First-principles data

r²SCAN+rVV10 predicts that Ta₂S₈I in I422 has a 400–700 nm absorption cross section per volume of a sphere in water in the small-particle limit of 7.2 μm²/μm³ and a 700–1350 nm absorption cross section per volume of a sphere in water in the small-particle limit of 7.4 μm²/μm³.
r2SCAN meta-GGA predicts that Ir₂PdAl₃ in P4/mmm has a 400–700 nm absorption cross section per volume of a sphere in water in the small-particle limit of 20 μm²/μm³ and a 700–1350 nm absorption cross section per volume of a sphere in water in the small-particle limit of 6.6 μm²/μm³.